With r2SCAN molecular dynamics, we obtain for the Si knock-on in Si (Fd-3m) (bonded to 4 Si, 144-atom cell at 0 K, kicked about 3° off [311], 32° from pointing at a bonded neighbour, on a line that passes 1.2 Å from the Si atom 2.0 Å ahead, one trajectory after a recoil of 24.8 eV) (remark: from the last frame, without relaxing) a number of silicon vacancies remaining of 1, a final count of defect atoms (interstitials + shifted atoms + antisites) of 1, a number of same-species replacements of 2 and a final displacement of the primary knock-on atom of 5.4 Å.